Simulation summary

MnTeS in F4̄3m; r2SCAN shifted to the HSE06 gap; n(0): 4.62; electronic contribution to the dielectric constant: 21.4; RI at 589 nm: 3.34; direct optical absorption onset E_onset at 1 μm⁻¹: 0.77 eV; computed absorption threshold measured from the band-gap energy: 0.40 eV; direct optical absorption onset E_onset at 10 μm⁻¹: 0.93 eV
FeRuSb₄ in P2/m; r2SCAN; largest sphere-integrated spin magnetic moment: 1.68 Bohr magnetons
K₂Bi(CO₃)(PO₄) in P2₁/m; r2SCAN; energy offset between the first and second valence bands: 0.00 eV
Mg₁₄HfSb in Amm2; r2SCAN; atomic volume: 22.3 A^3/atom
TlMn₃(BO₃)₄ in C2; r2SCAN+U shifted to the HSE06 gap; refractive index at 589 nm normal to the ab plane: 2.10; real part of the refractive index for E ∥ a at 589 nm: 2.26; refractive index at 589 nm for light polarized along b: 2.42
FeTiAsO₆ in P3̄1c; r2SCAN+U; B/G: 1.97; longitudinal speed of sound: 8.16 km s⁻¹; transverse sound velocity: 4.49 km s⁻¹; Debye velocity: 5.01 km s⁻¹; Debye temperature: 691 K; theoretical minimum κL: 2.1 W m⁻¹ K⁻¹
sodium ditellurite (Na₂Te₂O₅) in C2/c; r2SCAN; linear pressure coefficient of Eg: -63.2 meV/GPa; computed volume deformation potential of the band gap aV: 2.07 eV; computed hydrostatic deformation potential of the lowest direct gap (dE/d ln V): 2.20 eV; K: 32.8 GPa
UOs₃B₂ in P6/mmm; r2SCAN; formation energy per atom: -0.40 eV per atom
Sc₆Sn₅ in Ibam; r2SCAN; formation energy per atom: -0.73 eV per atom
YSc2ZrSb2 in I4mm; r2SCAN; formation energy per atom: -0.85 eV per atom
Pb4FeSb6S14 in P21/c; r2SCAN; barycentre of the filled part of the Sb 5s band referenced to the valence band edge Ev: -9.17 eV; occupation n_5p per Sb atom: 2.4; occupation n_3p per S atom: 4.7; barycentre of the filled part of the S 3p band referenced to the valence band edge Ev: -3.35 eV
CaCo3Ge2 in P6/mmm; r2SCAN; magnitude of the Co quadrupole coupling constant: 61.2 MHz; highest NQR transition frequency for Co: 12.7 MHz; zz component of the Ge electric-field-gradient tensor in its principal axis system: -10.3 ×10²¹ V/m²; quadrupole asymmetry parameter for germanium: 0.00; magnitude of the Ge quadrupole coupling constant: 49.0 MHz; highest NQR transition frequency for Ge: 8.17 MHz
LaMnNiSi2 in I-4m2; r2SCAN; occupation n_5d per La atom: 2.4; centroid of the occupied La 5d PDOS (EF = 0): -2.77 eV; occupation n_4f per La atom: 0.2; centroid of the occupied La 4f PDOS (EF = 0): -2.02 eV; occupation n_3d per Mn atom: 5.6; centroid of the occupied Mn 3d PDOS (EF = 0): -3.07 eV
AuBr in P42/ncm; r2SCAN+rVV10; electron DOS mass mde: 0.67 m_e; Nc at 300 K: 1.4e+19 cm⁻³; spacing of the two lowest CBs: 0.79 eV; hole eff. mass: 0.72 m_e; density-of-states mass md* for holes: 2.8 m_e; VB effective density of states at 300 K: 1.2e+20 cm⁻³
Rb₇N₁₂Se in R3̄; r2SCAN; mean Bader atomic volume of rubidium: 26.8 Å^3; mean Bader atomic volume of nitrogen: 17.0 Å^3; mean Bader atomic volume of selenium: 44.2 Å^3
Nb₂NiS₄ in Pnnm; r2SCAN; formation energy per atom: -1.14 eV per atom